{"compound": "OH-covered a-SiO₂ with 4.1 OH sites per nm²", "system": "reaction O-H* + O-B(NMe2)2* → (O)2B(NMe2)* + HNMe2 (later ligand exchange; following O-H* + B(NMe2)3 → O-B(NMe2)2* + HNMe2; the grafted B is bonded to one O of the surface), 1.45 nm² cell", "method": "r2SCAN+rVV10", "remark": "one patch of a glass that a learned potential made; charges from the smooth valence density", "transition-state Bader charge of the reacting oxygen atom [e]": -1.55, "transition-state Bader charge of the reacting hydrogen atom [e]": 0.56, "transition-state Bader charge of the reacting boron atom [e]": 2.29, "transition-state Bader charge of the reacting nitrogen atom [e]": -1.43}